| Crystal | Symmetry | System | Method | Remark | Result |
|---|---|---|---|---|---|
| Sn at the coincidence-lattice interface between Cu(111) and Si-terminated 3C-SiC(111) | - | 1 solute per 0.72 nm², 13:9 surface unit cell match, twist angle 13.9°, SiC strain -1.4% and -1.4% | DFT-PBEsol | not checked against measurements; an idealized interface, with no sites tried inside the SiC | segregation energy at the most stable site, relative to a substitutional site in bulk Cu (negative = favorable segregation) -0.19 eV |
| bixbyite In2O3 | Ia-3, #206 | nearest-neighbor N(O)–H(i) pair, charge +1, spin 1/2, about C1 symmetry, nucleus: In with 5 O at 2.09 to 2.20 Å and 1 N at 2.55 Å, 2.55 Å from the atom with the most spin | DFT-HSE06 | this charge is never the stable one; the isotropic part lacks core polarization | A(¹¹⁵In) principal value (smallest in magnitude) -171 MHz; intermediate-magnitude principal value of the ¹¹⁵In hyperfine tensor -206 MHz; ¹¹⁵In hyperfine A-tensor eigenvalue with the largest absolute value -207 MHz |
| N at the coincidence interface of Ir(111) with O-terminated α-quartz SiO2(0001) | - | one solute atom per 0.83 nm², matched at 13:4 surface cells, rotated by 13.9°, SiO2 strained by -0.4% and -0.4% | DFT-r2SCAN | this method missed its lab check; an idealized interface, with no sites tried inside the SiO2; the partner has distorted; the fracture surfaces are metastable; the bare oxygen-rich face may have a lower form | free-surface minus interface segregation energy per solute atom (Rice-Wang, negative = embrittling), with the solute on the Ir fracture surface -1.02 eV; ΔW_sep per unit area, solute staying with the Ir slab on separation -0.20 J/m2 |
| hydrogen-terminated silicon (111) surface with one H on each topmost atom | - | recoil ejection of SiH from the surface, kick 25° from the outward normal at a random open azimuth to the group SiH as a whole, which has 3 Si-Si bonds to the surface and whose Si lies 1.50 Å below the highest atom, 1.15 nm² cell at 0 K, one trajectory after a recoil of 10.03 eV | r2SCAN molecular dynamics | - | SiH restoring force (t = 7.88 fs) 3.49 eV/Å; SiH restoring force (t = 15.02 fs) 4.66 eV/Å; SiH restoring force (t = 24.85 fs) 3.32 eV/Å; SiH restoring force (t = 37.5 fs) 1.53 eV/Å; SiH restoring force (t = 52.21 fs) 1.30 eV/Å; SiH restoring force (t = 71.81 fs) 0.39 eV/Å |
| TiN | Fm-3m, #225 | V_N at the coherent (111) twin boundary (twin plane on a cation layer) | RPBE on r2SCAN geometries | not checked against measurements | E_seg at the site nearest the fault plane, negative for binding -0.062 eV |
| low-density a-InGaZnO4 (ρ = 5.24 g/cm³) | - | Ga atom (bonded to 4 O at 1.83 to 1.87 Å), sample 7, generated by quenching, no defect introduced | LAK on r2SCAN geometries | such values missed their lab check; a learned potential made the glass | ⁷¹Ga QCC (C_Q) 8.2 MHz |
| homogeneous gas reaction SiH3N(CH3)2 + SiF2 → CH3N(CH3)SiH2SiHF2 (bond insertion) | - | - | PW6B95-D3(BJ)//ωB97X-D3(BJ) | - | enthalpy change of the reaction at 298 K -118.1 kJ mol⁻¹ |
| the gas-phase reaction Ga(dmap)3 → Ga(dmap)2 + dmap | - | dmap: 1-dimethylamino-2-propoxo | a collision-limit estimate on ωB97M(2)//PBE0-D3(BJ) | not checked against measurements | log10 of the upper limit to the high-pressure-limit rate constant (s⁻¹) at 200 °C -23.2; log10 of the upper limit to the high-pressure-limit rate constant (s⁻¹) at 300 °C -15.3; log10 of the upper limit to the high-pressure-limit rate constant (s⁻¹) at 400 °C -9.8 |
| gas-phase ion-pair dissociation e⁻ + P2H4 → PH2PH⁺ + H⁻ + e⁻ | - | parent molecule: diphosphane | B2GP-PLYP-D3(BJ)//ωB97X-D3(BJ) | not checked against measurements | 0 K thermochemical threshold energy 10.61 eV |
| Al(Me-amd)Cl adsorbed on Al/Co-terminated CoAl(110) | - | Me-amd: N,N'-dimethylacetamidinate | rev-vdW-DF2 | - | closest Al(ads)–Co(surf) contact 2.29 Å; shortest aluminum-aluminum bond from adsorbate to surface 3.06 Å; closest Cl(ads)–Co(surf) contact 2.43 Å; Al–N bond distance in the adsorbate 1.93 Å; max. C-N bond length (adsorbate) 1.45 Å; Al–C bond distance in the adsorbate 2.34 Å |
| gaseous CHF=CF | - | name: 1,2-difluorovinyl radical | ωB97M-V//ωB97X-D3(BJ) | a ground state's spin is unsure | adiabatic ionization potential 9.62 eV |
| gas-phase reaction YCp2I → YCp2 + I | - | - | ωB97M(2)//PBE0-D3(BJ) | not checked against measurements | bond dissociation enthalpy at 298 K 401.1 kJ mol⁻¹ |
| SiO2 | P3121 | α-quartz structure, in compression along [10-10], other stresses relaxed | DFT-r2SCAN | - | E_strain at 12% compressive strain 54.1 meV per atom; E_strain at 14% compressive strain 76.4 meV per atom; E_strain at 16% compressive strain 103.7 meV per atom; E_strain at 18% compressive strain 136.3 meV per atom; E_strain at 20% compressive strain 174.6 meV per atom; E_strain at 22% compressive strain 217.9 meV per atom |
| wurtzite AlN with Fe on 4.17% of the cation sites | - | stress-free, one quasi-random Al46Fe2N48 cell | DFT-PBEsol | the same calculation in r2SCAN+rVV10 missed its lab check | high-frequency relative permittivity ε∞ perpendicular to c 4.80; electronic contribution-only relative permittivity ε∞,33, 3 ∥ c 5.07 |
| LaZn2Al2 | I4/mmm | r2SCAN structure | r2SCAN+SOC | - | specific Sharvin conductance, (001) plane 0.357 ×10¹⁵ S/m²; specific Sharvin conductance, (100) plane 0.477 ×10¹⁵ S/m²; specific Sharvin conductance, (110) plane 0.445 ×10¹⁵ S/m²; specific Sharvin conductance, (101) plane 0.470 ×10¹⁵ S/m²; specific Sharvin conductance, (111) plane 0.442 ×10¹⁵ S/m² |
| Mo3Al | Pm-3n, #223 | H(i) diffusion, over-barrier hopping only, P_H2 = 1 bar, extrapolated from the dilute limit, compound precipitation ignored | RPBE + harmonic transition-state theory on rescaled r2SCAN geometries and vibrations | not checked against measurements | log10 P (permeability in atoms/m/s, T = 100 °C) 6.1; log10 P (permeability in atoms/m/s, T = 400 °C) 11.9; log10 P (permeability in atoms/m/s, T = 800 °C) 14.5 |
| amorphous In-Ga-Zn oxide (In:Ga:Zn = 1:1:4) | - | Zn atom (neighbours O at 1.91, 1.93, 2.06, 2.24 and 2.25 Å; nearest metal Ga at 2.87 Å; 2.76 Å from the defect) at interstitial H (charge +1; as a hydroxyl; nearest metals Zn at 2.3 Å, Ga at 2.4 Å, Ga at 2.7 Å, Zn at 2.8 Å and Zn at 3.2 Å) | LAK ΔSCF on r2SCAN geometries | not checked against measurements; a learned potential made the glass; includes a lasting rearrangement of the glass; without the cell's charged background, about 0.2 eV higher per unit of positive charge | XPS chemical shift ΔEb of the Zn 2p level relative to its mean in the defect-free film 0.06 eV |
| Cu2ScAl | Fm-3m | r2SCAN structure | HSE06 + Boltzmann transport with a constant mean free path | not checked against measurements | transverse ordinary magnetoresistance Δρ/ρ0 (three-axis mean, B × mean free path = 100 T·nm) 0.70 %; transverse ordinary magnetoresistance Δρ/ρ0 (three-axis mean, B × mean free path = 1000 T·nm) 40 %; ordinary (orbital) longitudinal magnetoresistance averaged over three axes at a field–mean-free-path product of 100 T nm 0.19 %; ordinary (orbital) longitudinal magnetoresistance averaged over three axes at a field–mean-free-path product of 1000 T nm 3.8 % |
| interstitial B at the coincidence interface of tetragonal MoSi2(110) with Ta-terminated WC-type TaN(0001) | - | most stable interstitial site, one solute atom per 0.71 nm², matched at 4:9 surface cells, rotated by 0.1°, TaN strained by 2.8% and 2.5% | DFT-r2SCAN | not checked against measurements; an idealized interface, with no sites tried inside the TaN | E_seg relative to a bulk MoSi2 interstitial site (negative = bound) -2.21 eV |
| the reaction (Cp)* → cyclo[CCHCHCHCH]* + H* on Si-terminated TiSi(210) (axes b < c < a) | - | - | RPBE//rev-vdW-DF2 | - | energy barrier for the surface reaction from the adsorbed initial state 1.73 eV |
| amorphous phase of In-Ga-Zn-O with 10:1:1 cation stoichiometry | - | O atom (bonded to 2 In and 1 Ga; 2.98 Å from the defect) at an O vacancy holding one H (charge -1; as H on metal; the missing O was bonded to 3 In; nearest metals In at 2.1 Å, In at 2.1 Å, In at 3.1 Å, In at 3.6 Å and Ga at 3.7 Å) | LAK on r2SCAN geometries | such values missed their lab check; a learned potential made the glass; it may ionize in a larger cell; metals trap two of the electrons, and in HSE06 such forms are almost never as stable as charge +1; includes a lasting rearrangement of the glass | ¹⁷O NMR quadrupolar coupling parameter C_Q 4.16 MHz |
| cyclo[C(C(C)(CH3))CHCHC(CH2)CHCH] adsorbed on Ru(10-11) | - | - | optB88-vdW//rev-vdW-DF2 | the same calculation in rev-vdW-DF2 missed its lab check | E_f (vs. CH4(g), H2(g)) 6.96 eV |
| gas-phase dissociative ionization e⁻ + SnH3(SiMe3) → SnH3 + SiMe3⁺ + 2 e⁻ | - | - | CCSD(T)//ωB97X-D3(BJ) | not checked against measurements | 0 K thermochemical threshold energy 9.23 eV |
| freestanding HfO2 membrane with (101) faces and 8 cation layers, derived from the polar oIII polymorph (Pca2_1) | - | Ps along c, 1 × (OH⁻ on the + face, H⁺ on the − face) adsorbed per cell of area 36 Å² | r2SCAN+rVV10 | not checked against measurements; sensitive to the arrangement of H; the k-mesh can miss a band edge | bulk-referenced electron affinity (positive polarization face) 1.45 eV; E_vac − E_CBM(bulk) at the negative polar face 1.25 eV |
| gas-phase reaction AlCl3 + HF → AlFCl2 + HCl | - | - | PBE0-D3(BJ) | - | absolute value of the TS imaginary frequency 592 cm⁻¹; F-H distance of the breaking bond at the TS 1.256 Å; Al-Cl distance of the breaking bond at the TS 2.313 Å; transition-state Cl-H bond length (bond being formed) 1.488 Å; transition-state Al-F bond length (bond being formed) 1.773 Å |
| gaseous N-methylmethanimine (MeNCH2) | - | C atom (bonded to 3 H and N), molecule in vacuo | r2SCAN+rVV10 | - | smallest bond length d(C–H) 1.09 Å; maximum C–H bond length 1.10 Å; internuclear distance of the carbon-nitrogen bond 1.44 Å |
| Se-substitutional Ni in freestanding ML 1T-PtSe2 | - | - | rev-vdW-DF2 | - | ground-state charge for electron chemical potential at midgap 0.00 e |
| loss of one H atom from adsorbed SiHCl2 to the Co/Si-terminated CoSi2(110) surface, leaving SiCl2* and H* | - | - | optB88-vdW//rev-vdW-DF2 | not checked against measurements | reaction energy E_rxn, non-interacting separate adsorbates 0.02 eV |
| adsorbed AlCl3 on a bare β-Si3N4 (0001) surface | - | intact molecule, surface coverage 0.67 nm^-2 | RPA@PBEsol//r2SCAN+rVV10 | not checked against measurements; counts from the monomer, though the vapour can be largely dimers; the surface is metastable, as it has a lower form; at best metastable, as a reacted form is lower in r2SCAN+rVV10 | binding energy to the surface (negative if bound) -3.93 eV |
| MoSi2 | I4/mmm, #139 | free-standing (101) slab, 1.78 nm thick,, [010] transport at 300 K, 18 atomic layers, two Si-terminated surfaces with an as-cut outer Si–Mo interlayer distance of 0.99 Å | PBEsol on rescaled r2SCAN geometries | not checked against measurements | ballistic conductance per unit width at E − EF = -0.2 eV 10.2 G₀/nm; ballistic conductance per unit width at E − EF = -0.1 eV 9.02 G₀/nm; ballistic conductance per unit width at E − EF = +0.1 eV 7.68 G₀/nm; ballistic conductance per unit width at E − EF = +0.2 eV 6.60 G₀/nm |
| β-Ga2O3 | C2/m | interstitial F | DD-RSH-CAM | a lower state may be missing; this method missed its lab check | lowest stable net charge -1 e |
| amorphous indium-gallium oxide (1:2 In:Ga) | - | O atom (neighbours Ga at 1.86 Å (which has 5 O), In at 2.01 Å (5 O), In at 2.21 Å (5 O)), sample 2, generated by quenching, no defect introduced | LAK ΔSCF on r2SCAN geometries | not checked against measurements; a learned potential made the glass | XPS chemical shift ΔEb of the O 1s level relative to its mean in the defect-free film -0.32 eV |